Computed values

Compound  Space group  System  Theory  Remark  Result
dissociation of adsorbed SiH3Cl into adsorbed SiH2Cl and H on Ni/Si-terminated NiSi(111) with 6.9 preadsorbed Cl atoms per nm²  -  slab cell with a surface area of 1.16 nm²  harmonic transition-state theory on r2SCAN+rVV10//rev-vdW-DF2  the same calculation in rev-vdW-DF2 missed its lab check on clean surfaces' barriers; the layer rearranges into a higher form than its reference, and a lower one may exist  log10 of the backward rate constant in s⁻¹ (300 °C, per site at unit coverages) 6.5
bixbyite Y2O3  -  O-site vacancy next to Ge at the Y position (V_O–Ge_Y), charge -2, spin 1/2, on the Y site with 6 O at a mean 2.28 Å, about C1 symmetry, nucleus: O with 3 Y at 2.15 to 2.23 Å, 3.29 Å from the atom with the most spin  HSE06  -  principal ¹⁷O hyperfine value (smallest in size) -12.2 MHz; principal ¹⁷O hyperfine value (middle in size) -12.3 MHz; principal ¹⁷O hyperfine value (largest in size) -24.2 MHz; core-polarization part of the isotropic ¹⁷O hyperfine coupling 3.09 MHz
free-standing HfO2 slab (parent phase: polar orthorhombic Pca21, orientation: (010), cation layers: 6)  -  Ps ∥ c, 2×1 supercell, clean faces, 1 Ti-for-Hf substitution(s) per 53 Å², located in the middle layers  LDA on r2SCAN+rVV10 geometries  not checked against measurements; its sign can depend on which middle layer the dopants took  change on doping in the vacuum-level step (face with the higher vacuum level before doping minus face with the lower vacuum level before doping) 0.02 eV
an O vacancy with added S near the interface of Si4O5N2 on Si(001)  -  0.3 Å into the amorphous Si4O5N2 from interface 1  r²SCAN  one site in one model; shallow levels aren't counted  stable charge across the gap of Si 0.00 e
hydroxylated monoclinic HfO2(-111), with 2.3 terminal OH, 2.3 bridging OH and 2.3 H2O per nm²  -  N atom (in C9H17N2Zr; bonded to 2 C and Zr; N-C 1.44 Å, N-Zr 2.08 Å) of the adsorbed product of the step O-H* + ZrCp(NMe2)3 → O-Zr(C5H5)(NMe2)2* + HNMe2, coverage 0.76 per nm²  r2SCAN+rVV10  the product may have lower forms  height above the adsorbate-free surface's top heavy atom 2.1 Å
a-InGaZnO (In:Ga:Zn = 1:4:1)  -  O atom (bonded to 1 In and 3 Ga; to 3 Ga without the defect; 3.33 Å from the defect) at an O vacancy (charge 0; the missing O was bonded to 1 In, 1 Ga and 2 Zn; nearest metals Zn at 1.7 Å, In at 1.7 Å, Zn at 1.8 Å, Ga at 2.4 Å and Ga at 3.6 Å)  HSE06 on r2SCAN geometries  such values missed their lab check; a learned potential made the glass  quadrupole coupling C_Q of ¹⁷O 3.32 MHz
amorphous GaZnO_x (Ga/Zn = 1/1)  -  Ga atom (with a share of the trapped electrons; neighbours O at 1.87, 1.90 and 1.93 Å; nearest metal Zn at 2.43 Å; 4.28 Å from the defect) at an O vacancy holding one H (charge -1; as H on metal; the missing O was bonded to 1 Ga and 3 Zn; nearest metals Zn at 1.7 Å, Zn at 1.9 Å, Ga at 2.2 Å, Zn at 2.6 Å and Ga at 3.2 Å)  HSE06 ΔSCF on r2SCAN geometries  not checked against measurements; a learned potential made the glass; metals trap two of the electrons; without the cell's charged background, about 0.2 eV higher per unit of positive charge  core-level Ga 2p binding-energy shift (relative to its element's mean in the defect-free film) -1.01 eV
gaseous silicon tetrafluoride (SiF4)  -  Si atom (bonded to 4 F), isolated, in vacuum  all-electron r2SCAN ΔSCF on r2SCAN+rVV10 geometries  -  core-level Si 2p3/2 binding-energy shift (relative to Si bonded to 4 H in gaseous SiH4) 4.35 eV
HfZrO4  P21  Pd on Zr's site, an ordered alloy  HSE06  less sure for a partly filled d or f shell; the host's gap may be too narrow  transition level above valence band (-2/-3) 3.80 eV; transition level below conduction band (-2/-3) 1.93 eV; transition level above valence band (-3/-4) 4.41 eV; transition level below conduction band (-3/-4) 1.32 eV
amorphous In-Ga-Zn oxide (In:Ga:Zn = 3:1:2)  -  O atom (bonded to 2 In and 1 Ga; 3.81 Å from the defect) at interstitial H (charge -1; as a hydroxyl; nearest metals Ga at 2.4 Å, Ga at 2.5 Å, In at 2.6 Å, In at 2.7 Å and Zn at 3.2 Å)  r²SCAN  not checked against measurements; a learned potential made the glass; it may ionize in a larger cell; metals trap two of the electrons, and in HSE06 such forms are almost never as stable as charge +1; without the cell's charged background, about 0.2 eV higher per unit of positive charge; with the core hole its sign may differ  initial-state O 1s binding-energy shift (relative to its element's mean in the defect-free film) -0.27 eV; initial-state O 1s binding-energy shift (relative to the same atom without the defect) 0.01 eV
elementary step Mo((CH3)3CN)2(N(CH3)2)2(ads) → Mo((CH3)3CN)2(CH3NCH2)(N(CH3)2)(ads) + H(ads) on CO-precovered Mo(110) (9.1 CO nm⁻²)  -  slab cell with a surface area of 1.75 nm²  rev-vdW-DF2  this method missed its lab check on clean surfaces' barriers; any barrier to entering the layer is left out  energy of the transition state relative to the gas-phase reactant -0.75 eV
Mo3Si  No. 223  free-standing 1.16 nm thick (100) film, 9 atomic layers thick, two Mo/Si-terminated surfaces, T = 300 K, current parallel to the more resistive in-plane <100> axis  RPBE on rescaled r2SCAN geometries  not checked against measurements  ballistic conductance per width (Fermi level shifted by -0.2 eV) 9.92 G₀/nm; ballistic conductance per width (Fermi level shifted by -0.1 eV) 10.8 G₀/nm; ballistic conductance per width (Fermi level shifted by +0.1 eV) 10.6 G₀/nm; ballistic conductance per width (Fermi level shifted by +0.2 eV) 10.6 G₀/nm